BaAuP (barium gold phosphide) in Cmcm by r2SCAN+rVV10 → shortest Au–P bond length 2.39 Å, shortest Ba–P bond length 3.25 Å
Y<sub>6</sub>GaS<sub>5</sub> (yttrium gallium sulfide) in C2/m by DFT (r2SCAN) → shortest Y–Ga bond length 2.79 Å, shortest Y–S bond length 2.80 Å
intermetallic Mn<sub>4</sub>Pt<sub>15</sub>Al in P4/mmm by DFT (r2SCAN) → shortest Pt–Al bond length 2.74 Å, minimum Pt–Pt interatomic distance 2.74 Å, shortest Mn–Pt bond length 2.76 Å
CoNi<sub>2</sub>InC (cobalt nickel indium carbide) in P4/mmm by DFT (r2SCAN) → shortest Co–C bond length 1.90 Å, shortest Ni–C bond length 1.93 Å, shortest Ni–In bond length 2.71 Å